compound, case, functional, remark, result
amorphous In-Zn mixed oxide with a molar In-to-Zn ratio of 2:1, "O atom (bonded to 3 In and 1 Zn at 1.99 to 2.23 Å), non-defective cell, melt-quench realization 8", r2SCAN, "such values missed their lab check; a learned potential made the glass; the sign means little, as η is near 1", ¹⁷O quadrupolar coupling constant C_Q -2.54 MHz; η (EFG) 0.99
amorphous Ga-Zn oxide (Ga:Zn = 1:1), "O atom (bonded to 2 Ga and 1 Zn; 3.61 Å from the defect) at an O vacancy (charge +2; the missing O was bonded to 2 Ga and 1 Zn; nearest metals Ga at 1.6 Å, Ga at 2.0 Å, Zn at 2.0 Å, Zn at 3.0 Å and Zn at 3.4 Å)", HSE06 on r2SCAN geometries, such values missed their lab check; a learned potential made the glass; includes a lasting rearrangement of the glass, ¹⁷O quadrupolar coupling constant C_Q 5.77 MHz
amorphous Ga-Zn oxide (Ga:Zn = 1:2), "O atom (of a hydroxyl; neighbours Ga at 2.02 Å (which has 4 O), Zn at 2.03 Å (4 O), Zn at 2.24 Å (5 O); H at 0.970 Å; 0.97 Å from the defect) at an O vacancy holding two H (charge +2; as one H on metal and a hydroxyl; the missing O was bonded to 1 Ga and 3 Zn; nearest metals Ga at 1.7 Å, Zn at 2.3 Å, Zn at 2.8 Å, Zn at 3.0 Å and Zn at 3.4 Å)", LAK on r2SCAN geometries, such values missed their lab check; a learned potential made the glass, ¹⁷O quadrupolar coupling constant C_Q -6.08 MHz; η (EFG) 0.32
amorphous In-Ga mixed oxide with a molar In-to-Ga ratio of 1:1, "O atom (bonded to 4 In at 2.07 to 2.38 Å), non-defective cell, melt-quench realization 5", HSE06 on r2SCAN geometries, such values missed their lab check; a learned potential made the glass, ¹⁷O quadrupolar coupling constant C_Q -2.30 MHz
amorphous Ga-Zn mixed oxide with a molar Ga-to-Zn ratio of 5:1, "O atom (bonded to 2 Ga and 1 Zn; 3.19 Å from the defect) at an O vacancy with one H 2.9 Å away (charge -1; as H on metal; the missing O was bonded to 3 Ga; the metals nearest to the vacant site are Ga at 1.5 Å, Ga at 1.6 Å, Ga at 2.1 Å, Ga at 3.1 Å and Ga at 3.5 Å)", r2SCAN, such values missed their lab check; a learned potential made the glass; metals trap two of the electrons, ¹⁷O quadrupolar coupling constant C_Q 4.71 MHz; η (EFG) 0.76
amorphous In-Zn mixed oxide with a molar In-to-Zn ratio of 1:1, "O atom (bonded to 3 In and 1 Zn; 3.64 Å from the defect) at interstitial H (charge -1; as a hydroxyl; nearest metals Zn at 2.3 Å, In at 2.5 Å, Zn at 2.5 Å, Zn at 2.7 Å and In at 3.0 Å)", HSE06 on r2SCAN geometries, "such values missed their lab check; a learned potential made the glass; it may ionize in a larger cell; metals trap two of the electrons, and in HSE06 such forms are almost never as stable as charge +1; includes a lasting rearrangement of the glass; the sign means little, as η is near 1", ¹⁷O quadrupolar coupling constant C_Q -1.68 MHz
amorphous In-Ga oxide (In:Ga = 1:2), "O atom (bonded to 3 In and 1 Ga; to 2 In and 1 Ga without the defect; 2.42 Å from the defect) at interstitial H (charge -1; as a hydroxyl; nearest metals Ga at 2.3 Å, Ga at 2.5 Å, In at 2.5 Å, Ga at 2.9 Å and In at 3.0 Å)", LAK on r2SCAN geometries, "such values missed their lab check; a learned potential made the glass; metals trap two of the electrons, and in HSE06 such forms are almost never as stable as charge +1; includes a lasting rearrangement of the glass", ¹⁷O quadrupolar coupling constant C_Q -3.84 MHz
amorphous In-Ga mixed oxide with a molar In-to-Ga ratio of 3:1, "O atom (bonded to 1 In and 2 Ga; 3.72 Å from the defect) at an O vacancy holding one H (charge +1; as H on metal; the missing O was bonded to 4 In; nearest metals In at 2.0 Å, In at 2.2 Å, In at 2.4 Å, In at 2.6 Å and In at 3.3 Å)", LAK on r2SCAN geometries, such values missed their lab check; a learned potential made the glass, ¹⁷O quadrupolar coupling constant C_Q 2.41 MHz
"InGaZnO₄ (amorphous, low density, 5.53 g/cm³)", "O atom (bonded to 1 In, 1 Ga and 1 Zn; 2.83 Å from the defect) (the lower in coupling of 2 such) at an O vacancy holding two H (charge 0; as two H on metals; the missing O was bonded to 3 In and 1 Ga; nearest metals Ga at 1.9 Å, In at 2.3 Å, In at 2.4 Å, In at 2.8 Å and Zn at 3.3 Å)", r2SCAN, "such values missed their lab check; a learned potential made the glass; includes a lasting rearrangement of the glass; the sign means little, as η is near 1", ¹⁷O quadrupolar coupling constant C_Q -4.83 MHz; η (EFG) 0.96
amorphous Ga-Zn mixed oxide with a molar Ga-to-Zn ratio of 2:1, "O atom (bonded to 2 Ga and 1 Zn; 3.78 Å from the defect) at interstitial H (charge -1; as a hydroxyl; nearest metals Ga at 2.5 Å, Zn at 2.5 Å, Ga at 2.5 Å, Ga at 2.7 Å and Ga at 2.8 Å)", r2SCAN, such values missed their lab check; a learned potential made the glass; metals trap two of the electrons, ¹⁷O quadrupolar coupling constant C_Q 6.49 MHz; η (EFG) 0.24
amorphous Ga-Zn mixed oxide with a molar Ga-to-Zn ratio of 1:5, "O atom (bonded to 4 Zn; 3.24 Å from the defect) at an O vacancy holding two H (charge 0; as two H on metals; the missing O was bonded to 4 Zn; nearest metals Zn at 2.0 Å, Zn at 2.1 Å, Zn at 2.4 Å, Zn at 2.8 Å and Zn at 2.9 Å)", HSE06 on r2SCAN geometries, such values missed their lab check; a learned potential made the glass; includes a lasting rearrangement of the glass, ¹⁷O quadrupolar coupling constant C_Q 2.81 MHz
amorphous In-Zn oxide (In:Zn = 5:1), "O atom (bonded to 3 In and 1 Zn; 2.98 Å from the defect) at an O vacancy holding two H (charge 0; as two H on metals; the missing O was bonded to 3 In; nearest metals In at 2.0 Å, In at 2.1 Å, In at 2.2 Å, In at 3.3 Å and Zn at 3.3 Å)", LAK on r2SCAN geometries, such values missed their lab check; a learned potential made the glass, ¹⁷O quadrupolar coupling constant C_Q -2.09 MHz
amorphous indium gallium zinc oxide with an atomic ratio of In:Ga:Zn = 1:4:1, "O atom (bonded to 3 Ga at 1.86 to 1.99 Å), non-defective cell, melt-quench realization 5", HSE06 on r2SCAN geometries, such values missed their lab check; a learned potential made the glass, ¹⁷O quadrupolar coupling constant C_Q 5.69 MHz
amorphous In-Ga oxide (In:Ga = 1:5), "O atom (bonded to 3 Ga; 3.73 Å from the defect) at an O vacancy with one H 3.2 Å away (charge -1; as H on metal; the missing O was bonded to 3 Ga; the metals nearest to the vacant site are Ga at 1.6 Å, In at 1.8 Å, Ga at 2.1 Å, Ga at 3.1 Å and Ga at 3.4 Å)", HSE06 on r2SCAN geometries, "such values missed their lab check; a learned potential made the glass; metals trap two of the electrons, and in HSE06 such forms are almost never as stable as charge +1", ¹⁷O quadrupolar coupling constant C_Q 6.77 MHz
amorphous indium gallium zinc oxide with an atomic ratio of In:Ga:Zn = 2:3:1, "O atom (neighbours Ga at 1.84 Å (which has 4 O), In at 2.02 Å (4 O), In at 2.08 Å (5 O); 2.44 Å from the defect) at an O vacancy holding one H (charge +1; as H on metal; the missing O was bonded to 3 In and 1 Ga; nearest metals In at 2.3 Å, In at 2.4 Å, Ga at 2.4 Å, In at 2.5 Å and Ga at 2.8 Å)", HSE06 on r2SCAN geometries, such values missed their lab check; a learned potential made the glass, ¹⁷O quadrupolar coupling constant C_Q 5.32 MHz; η (EFG) 0.22
amorphous indium gallium zinc oxide with an atomic ratio of In:Ga:Zn = 3:2:1, "O atom (bonded to 1 In and 2 Ga; 3.54 Å from the defect) at interstitial H (charge -1; as a hydroxyl; nearest metals Ga at 2.3 Å, Zn at 2.6 Å, In at 2.7 Å, Ga at 2.7 Å and Ga at 3.0 Å)", LAK on r2SCAN geometries, "such values missed their lab check; a learned potential made the glass; it may ionize in a larger cell; metals trap two of the electrons, and in HSE06 such forms are almost never as stable as charge +1", ¹⁷O quadrupolar coupling constant C_Q 4.91 MHz